{"compound": "(110)-oriented Au1 Ca2 N1 surface", "space_group": "Cmcm, orthorhombic", "system": "3.4 Å thick film", "method": "r²SCAN", "IP [eV]": 2.6}
{"compound": "Ag2 Al7 La3", "space_group": "R-3m, rhombohedral", "system": "neutral aluminum-site vacancy (V_Al) (6-fold site), cell size N_atoms = 48", "method": "HSEsol", "near-Fermi-level density of states (DOS, window half-width ≈ 0.4 eV) [states/eV per atom]": 0.377}
{"compound": "(10-10)-oriented Ni5 Si1 surface", "space_group": "P-62m, hexagonal", "system": "14.7 Å thick film", "method": "r²SCAN", "work function [eV]": 4.6}
{"compound": "(10-10)-oriented Al1 Cu2 Hf1 surface", "space_group": "P6₃/mmc, hexagonal", "system": "3.6 Å thick film", "method": "HSE03", "work function [eV]": 3.6}
{"compound": "Ca5Mg4Y", "space_group": "P4/mmm", "system": "(110) surface, 8.2 Å film", "method": "LDA", "remark": "doubtful: it includes the strain energy of another functional's geometry", "surface energy [J m-2]": 0.7}
{"compound": "ordered Ge₀.₆₂₅Si₀.₃₇₅", "space_group": "P-4m2, tetragonal", "system": "indium incorporated on the germanium sublattice (In_Ge) (site 3 of 3), site fraction 1/20", "method": "r²SCAN", "energy of substitution [eV]": 0.8}
{"compound": "Al8 Cu2 Ni3 Rh3", "space_group": "P4/mmm, tetragonal", "system": "neutral copper-on-rhodium antisite (Cu_Rh) (site 1 of 3), cell size N_atoms = 32", "method": "r²SCAN", "near-Fermi-level density of states (DOS, window half-width ≈ 0.4 eV) [states/eV per atom]": 0.332}
{"compound": "enargite-type Cu₃SbS₄", "method": "HISS", "near-Fermi-level density of states (DOS, window half-width ≈ 0.4 eV) [states/eV per atom]": 0.004}
{"compound": "hexagonal LiO", "system": "potassium incorporated on the lithium sublattice (K_Li) (site 2 of 2), site fraction 1/16", "method": "LDA", "remark": "doubtful: it includes the strain energy of another functional's geometry", "energy of substitution [eV]": 4.0}
{"compound": "LiCaBi", "space_group": "Pnma", "system": "(001) surface, 12.6 Å film", "method": "r²SCAN", "IP [eV]": 2.9}
{"compound": "(11-20)-oriented Cu1 In1 O3 surface", "space_group": "R3m, rhombohedral", "system": "10.2 Å thick film", "method": "GGA-PBEsol", "remark": "doubtful: the cells may differ in a second way, such as a distortion that only some of them made, so their differences needn't come from the stated change", "E_vac − E_CBM [eV]": 5.8}
{"compound": "Mo1 Ta3", "system": "(100)-cut slab, t_film ≈ 9 Å, surface ∥ parent {110}_cubic", "method": "HSE", "theoretical electronic band gap [eV]": 0.0}
{"compound": "Pt2 Si3 Ta1", "system": "(010)-cut slab, film thickness ~9 Å, plane indexed on the ordered lattice, Ti replacing the outermost Ta atoms", "method": "GGA-PBEsol", "work function [eV]": 4.0}
{"compound": "(110)-oriented C1 Cr1 Mn2 surface", "space_group": "Cmcm, orthorhombic", "system": "5.1 Å thick film", "method": "r²SCAN", "remark": "doubtful", "net magnetic moment μ [μ_B/atom]": 1.0}
{"compound": "C1 Ca1 Ge2 Mo2", "space_group": "P4/mmm, tetragonal", "system": "nitrogen incorporated on the carbon sublattice (N_C), site fraction 1/4", "method": "r²SCAN", "energy of substitution [eV]": -1.1}
{"compound": "(100)-oriented Cu1 Ir1 S2 surface", "space_group": "P2/m, monoclinic", "system": "17.7 Å thick film", "method": "GGA-PBEsol", "IP [eV]": 3.8}
{"compound": "Mg3Sc2SiO8", "space_group": "Cm", "method": "rigid-ion Morse (force field)", "bulk elastic modulus [GPa]": 164}
{"compound": "(0001)-oriented Cr1 In1 O3 surface", "space_group": "R-3, rhombohedral", "system": "9.4 Å thick film", "method": "GGA-PBEsol", "E_vac − E_CBM [eV]": 3.7}
{"compound": "(100)-oriented C1 Fe1 La1 N1 surface", "space_group": "P4/nmm, tetragonal", "system": "7.2 Å thick film", "method": "HSE", "work function [eV]": 2.6}
{"compound": "Ga1 Nb6 Pd1", "space_group": "Pm-3, cubic", "method": "HSE", "near-Fermi-level density of states (DOS, window half-width ≈ 0.4 eV) [states/eV per atom]": 1.044}
{"compound": "CaY2Ag6", "space_group": "P6/mmm", "system": "neutral H interstitial, 27-atom cell", "method": "GGA-PBEsol", "near-Fermi-level density of states (DOS, window half-width ≈ 0.4 eV) [states/eV per atom]": 0.557}
{"compound": "Ag3 Al5", "space_group": "P4mm, tetragonal", "system": "cadmium incorporated on the aluminum sublattice (Cd_Al) (site 5 of 5), site fraction 1/20", "method": "HSEsol", "near-Fermi-level density of states (DOS, window half-width ≈ 0.4 eV) [states/eV per atom]": 0.235}
{"compound": "(010)-oriented Hg4 Mg1 Se1 Te4 surface", "space_group": "Imm2, orthorhombic", "system": "4.6 Å thick film", "method": "HSE", "remark": "doubtful: it includes the strain energy of another functional's geometry", "surface energy [J m-2]": 0.1}
{"compound": "Si5Ge4Sn", "space_group": "C2", "system": "neutral Sn vacancy, 40-atom cell, from the pure elements", "method": "r²SCAN", "energy of formation [eV]": 3.6}
{"compound": "Al3 Co1 Si2 Y3", "space_group": "P31m, trigonal", "system": "neutral silicon-site vacancy (V_Si), vs. pure elements, 27 atoms/cell", "method": "r²SCAN", "energy of formation [eV]": 2.3}
{"compound": "Ag1 In1", "system": "(100)-cut slab, thickness ≈ 13 Å, indices referred to the ordered cell", "method": "GGA-PBEsol", "near-Fermi-level density of states (DOS, window half-width ≈ 0.2 eV) [states/eV per atom]": 0.354}
{"compound": "YbBi2O4I", "space_group": "P4/mmm", "system": "neutral Bi vacancy, 32-atom cell, from the pure elements", "method": "TM", "remark": "doubtful: it includes the strain energy of another functional's geometry", "energy of formation [eV]": 7.7}
{"compound": "La1 Na1 O6 Ti2", "space_group": "R3, rhombohedral", "system": "neutral titanium-on-sodium antisite (Ti_Na), cell size N_atoms = 40", "method": "HSE", "theoretical width of the largest electronic gap close to EF [eV]": 2.874, "theoretical occupied-unoccupied gap [eV]": 0.000}
{"compound": "Ag1 Ca1 Pb2", "space_group": "P4/nmm, tetragonal", "method": "r²SCAN+SOC", "near-Fermi-level density of states (DOS, window half-width ≈ 0.4 eV) [states/eV per atom]": 0.455}
{"compound": "Cu1 F3", "space_group": "Im-3, cubic", "system": "platinum incorporated on the copper sublattice (Pt_Cu), site fraction 1/8", "method": "r²SCAN+D3(BJ)", "near-Fermi-level density of states (DOS, window half-width ≈ 0.4 eV) [states/eV per atom]": 0.427}
{"compound": "ordered CdS₀.₄Se₀.₆", "space_group": "Cm, monoclinic", "system": "lithium incorporated on the cadmium sublattice (Li_Cd) (site 4 of 5), site fraction 1/15", "method": "r²SCAN", "a-axis length [Å]": 7.358, "cell parameter along the b axis [Å]": 4.246, "unit cell dimension c [Å]": 17.52, "mean distance between the dopant and its 4 nearest neighbours [Å]": 2.521, "relative variation of the volume per atom [%]": -1.263}
{"compound": "cubic Li₂S", "method": "r²SCAN", "a-axis length [Å]": 5.683, "measured": "a = 5.708 Å (antifluorite)"}